Computed values

Compound & Space group & System & Functional & Remark & Result \\
\hline
monoclinic ZrO2 & P21/c & Sr on Zr's site, net spin 0 μB at charge 0 and 1 μB at charge -1, in a metastable form at charge 0 & HISS & one charge is never the lowest (negative U); such values missed their lab check & effective phonon energy at charge 0, 0/-1 configuration coordinate 58 meV; Franck–Condon energy E$_{FC}$ in final charge state -1, from the ground-state geometry of initial charge state 0 4.45 eV; Huang–Rhys factor for lattice relaxation after the charge-state change 0 → -1, evaluated in charge state -1 120; effective phonon energy at charge -1, 0/-1 configuration coordinate 37 meV \\
bixbyite In$_2$O$_3$ & - & vacancy–vacancy defect pair (v$_\text{In}$–v$_\text{O}$), on the In site with 6 O neighbours at a mean 2.19 Å, net spin 2 μB at charge +3 and 1 μB at charge +2 & DFT-r2SCAN & the same atoms are lower as another defect; one charge would lose its carrier to a band; such values missed their lab check & effective phonon energy at charge +3, +3/+2 configuration coordinate 23 meV; Franck–Condon energy E$_{FC}$ in final charge state +2, from the ground-state geometry of initial charge state +3 0.73 eV; Huang–Rhys factor for lattice relaxation after the charge-state change +3 → +2, evaluated in charge state +2 19; effective phonon energy at charge +2, +3/+2 configuration coordinate 31 meV; spectral width of the emission at T = 0 K (e⁻ capture, initial q = +3) 0.43 eV \\
wurtzite ZnO & P63mc & Au on Zn's site, net spin 0 μB at charge +1 and 1 μB at charge 0 & DFT-r2SCAN & one vibration describes it poorly; such values missed their lab check & effective phonon energy at charge +1, +1/0 configuration coordinate 34 meV; effective phonon energy at charge 0, +1/0 configuration coordinate 40 meV \\
monoclinic Ga$_2$O$_3$ & - & Zr–vacancy defect pair (Zr$_\text{Ga}$–v$_\text{Ga}$), on the Ga site with 4 O neighbours at a mean 1.84 Å and the Ga site with 4 O neighbours at a mean 1.84 Å, net spin 1 μB at charge +1 and 2 μB at charge 0, in a metastable form at charge +1 & DD-r²SCAN & it has rearranged away from the named sites; one charge is never the lowest (negative U); may be a broken-symmetry spin state; its two charges lie on unlike sites; such values missed their lab check & effective phonon energy at charge +1, +1/0 configuration coordinate 31 meV; Franck–Condon energy E$_{FC}$ in final charge state 0, from the ground-state geometry of initial charge state +1 1.55 eV; Huang–Rhys factor for lattice relaxation after the charge-state change +1 → 0, evaluated in charge state 0 38; effective phonon energy at charge 0, +1/0 configuration coordinate 37 meV; spectral width of the emission at T = 0 K (e⁻ capture, initial q = +1) 0.62 eV \\
ferroelectric orthorhombic HfO$_2$ & - & Si-on-Hf substitution (Si$_\text{Hf}$), net spin 1 μB at charge +1 and 0 μB at charge 0 & DD-r²SCAN & such values missed their lab check & effective phonon energy at charge +1, +1/0 configuration coordinate 30 meV; Franck–Condon energy E$_{FC}$ in final charge state 0, from the ground-state geometry of initial charge state +1 1.80 eV; Huang–Rhys factor for lattice relaxation after the charge-state change +1 → 0, evaluated in charge state 0 57; effective phonon energy at charge 0, +1/0 configuration coordinate 28 meV; spectral width of the emission at T = 0 K (e⁻ capture, initial q = +1) 0.56 eV \\
rhombohedral LaAlO3 & R-3c & vacancy of Al, net spin 1 μB at charge 0 and 0 μB at charge -1 & DFT-r2SCAN & the same atoms are lower as another defect; one charge is never the lowest (negative U); the spin is unsure; such values missed their lab check & effective phonon energy at charge 0, 0/-1 configuration coordinate 19 meV; Franck–Condon energy E$_{FC}$ in final charge state -1, from the ground-state geometry of initial charge state 0 1.30 eV; Huang–Rhys factor for lattice relaxation after the charge-state change 0 → -1, evaluated in charge state -1 41; effective phonon energy at charge -1, 0/-1 configuration coordinate 27 meV; spectral width of the emission at T = 0 K (e⁻ capture, initial q = 0) 0.49 eV \\
cubic CeO$_2$ & - & missing O atom (v$_\text{O}$), net spin 1 μB at charge +1 and 2 μB at charge 0 & DFT-HSE06 & such values missed their lab check & effective phonon energy at charge +1, +1/0 configuration coordinate 58 meV; Franck–Condon energy E$_{FC}$ in final charge state 0, from the ground-state geometry of initial charge state +1 0.65 eV; Huang–Rhys factor for lattice relaxation after the charge-state change +1 → 0, evaluated in charge state 0 12; effective phonon energy at charge 0, +1/0 configuration coordinate 52 meV \\
GaAs & - & Na-on-Ga substitution (Na$_\text{Ga}$), net spin 0 μB at charge 0 and 1 μB at charge -1 & DD-r²SCAN & the spin is unsure; may be a broken-symmetry spin state; such values missed their lab check & effective phonon energy at charge 0, 0/-1 configuration coordinate 8 meV; Franck–Condon energy E$_{FC}$ in final charge state -1, from the ground-state geometry of initial charge state 0 0.17 eV; Huang–Rhys factor for lattice relaxation after the charge-state change 0 → -1, evaluated in charge state -1 16; effective phonon energy at charge -1, 0/-1 configuration coordinate 10 meV; spectral width of the emission at T = 0 K (e⁻ capture, initial q = 0) 0.07 eV \\
rutile GeO2 & P42/mnm & Ga on Ge's site, net spin 1 μB at charge 0 and 0 μB at charge -1 & DD-r²SCAN & such values missed their lab check & effective phonon energy at charge 0, 0/-1 configuration coordinate 39 meV; Franck–Condon energy E$_{FC}$ in final charge state -1, from the ground-state geometry of initial charge state 0 1.49 eV; Huang–Rhys factor for lattice relaxation after the charge-state change 0 → -1, evaluated in charge state -1 30; effective phonon energy at charge -1, 0/-1 configuration coordinate 43 meV; spectral width of the emission at T = 0 K (e⁻ capture, initial q = 0) 0.65 eV \\
GaN & - & F–H defect pair (F$_\text{i}$–H$_\text{i}$), net spin 1 μB at charge +1 and 0 μB at charge 0, in a metastable form at charge 0 & DD-r²SCAN & the same atoms are lower as another defect; such values missed their lab check & effective phonon energy at charge +1, +1/0 configuration coordinate 38 meV; Franck–Condon energy E$_{FC}$ in final charge state 0, from the ground-state geometry of initial charge state +1 2.16 eV; Huang–Rhys factor for lattice relaxation after the charge-state change +1 → 0, evaluated in charge state 0 43; effective phonon energy at charge 0, +1/0 configuration coordinate 49 meV; spectral width of the emission at T = 0 K (e⁻ capture, initial q = +1) 0.38 eV \\
AlN & - & N self-interstitial (N$_\text{i}$), net spin 1 μB at charge +2 and 2 μB at charge +1 & DFT-r2SCAN & one charge would lose its carrier to a band; such values missed their lab check & effective phonon energy at charge +2, +2/+1 configuration coordinate 38 meV; Franck–Condon energy E$_{FC}$ in final charge state +1, from the ground-state geometry of initial charge state +2 1.10 eV; Huang–Rhys factor for lattice relaxation after the charge-state change +2 → +1, evaluated in charge state +1 18; effective phonon energy at charge +1, +2/+1 configuration coordinate 57 meV; spectral width of the emission at T = 0 K (e⁻ capture, initial q = +2) 0.65 eV \\
β-Si$_3$N$_4$ & - & B–vacancy defect pair (B$_\text{Si}$–v$_\text{N}$), on the N site with 3 Si neighbours at a mean 1.73 Å, net spin 1 μB at charge +1 and 0 μB at charge 0 & DFT-r2SCAN & one charge is never the lowest (negative U); such values missed their lab check & effective phonon energy at charge +1, +1/0 configuration coordinate 33 meV; Franck–Condon energy E$_{FC}$ in final charge state 0, from the ground-state geometry of initial charge state +1 1.63 eV; Huang–Rhys factor for lattice relaxation after the charge-state change +1 → 0, evaluated in charge state 0 33; effective phonon energy at charge 0, +1/0 configuration coordinate 46 meV; spectral width of the emission at T = 0 K (e⁻ capture, initial q = +1) 0.66 eV \\
InGaZnO$_4$ & P2/m, #10 & Mg–Zn defect pair (Mg$_\text{Zn}$–Zn$_\text{Ga}$), with its cations ordered, net spin 1 μB at charge 0 and 0 μB at charge -1 & DFT-r2SCAN & such values missed their lab check & effective phonon energy at charge 0, 0/-1 configuration coordinate 27 meV; Franck–Condon energy E$_{FC}$ in final charge state -1, from the ground-state geometry of initial charge state 0 0.42 eV; Huang–Rhys factor for lattice relaxation after the charge-state change 0 → -1, evaluated in charge state -1 8.6; effective phonon energy at charge -1, 0/-1 configuration coordinate 33 meV; spectral width of the emission at T = 0 K (e⁻ capture, initial q = 0) 0.37 eV \\
alpha-quartz SiO2 & P3221 & B on Si's site next to P on Si's site, net spin 1 μB at charge +1 and 0 μB at charge 0, in a metastable form at charge 0 & DFT-r2SCAN & such values missed their lab check & effective phonon energy at charge +1, +1/0 configuration coordinate 34 meV; Franck–Condon energy E$_{FC}$ in final charge state 0, from the ground-state geometry of initial charge state +1 0.88 eV; Huang–Rhys factor for lattice relaxation after the charge-state change +1 → 0, evaluated in charge state 0 17; effective phonon energy at charge 0, +1/0 configuration coordinate 39 meV; spectral width of the emission at T = 0 K (e⁻ capture, initial q = +1) 0.61 eV \\
hexagonal La$_2$O$_3$ & - & Sr-on-La substitution (Sr$_\text{La}$), net spin 1 μB at charge 0 and 0 μB at charge -1 & DFT-HSE06 & the same atoms are lower as another defect; such values missed their lab check & effective phonon energy at charge 0, 0/-1 configuration coordinate 20 meV; Franck–Condon energy E$_{FC}$ in final charge state -1, from the ground-state geometry of initial charge state 0 1.07 eV; Huang–Rhys factor for lattice relaxation after the charge-state change 0 → -1, evaluated in charge state -1 39; effective phonon energy at charge -1, 0/-1 configuration coordinate 22 meV; spectral width of the emission at T = 0 K (e⁻ capture, initial q = 0) 0.45 eV \\
anatase TiO$_2$ & I4$_1$/amd, #141 & Co-on-Ti substitution (Co$_\text{Ti}$), net spin 2 μB at charge +1 and 1 μB at charge 0 & DFT-HSE06 & the same atoms are lower as another defect; such values missed their lab check & effective phonon energy at charge +1, +1/0 configuration coordinate 33 meV; Franck–Condon energy E$_{FC}$ in final charge state 0, from the ground-state geometry of initial charge state +1 1.13 eV; Huang–Rhys factor for lattice relaxation after the charge-state change +1 → 0, evaluated in charge state 0 22; effective phonon energy at charge 0, +1/0 configuration coordinate 45 meV \\
Ge & - & Bi–P defect pair (Bi$_\text{Ge}$–P$_\text{Ge}$), net spin 1 μB at charge +1 and 0 μB at charge 0 & DD-r²SCAN & one charge is never the lowest (negative U); it has rearranged away from the named sites; one vibration describes it poorly; such values missed their lab check & effective phonon energy at charge +1, +1/0 configuration coordinate 15 meV; effective phonon energy at charge 0, +1/0 configuration coordinate 14 meV \\
corundum (Al$_2$O$_3$) & - & Mg-on-Al substitution (Mg$_\text{Al}$), net spin 2 μB at charge +1 and 1 μB at charge 0 & DFT-HSE06 & such values missed their lab check & effective phonon energy at charge +1, +1/0 configuration coordinate 48 meV; Franck–Condon energy E$_{FC}$ in final charge state 0, from the ground-state geometry of initial charge state +1 1.50 eV; Huang–Rhys factor for lattice relaxation after the charge-state change +1 → 0, evaluated in charge state 0 22; effective phonon energy at charge 0, +1/0 configuration coordinate 60 meV \\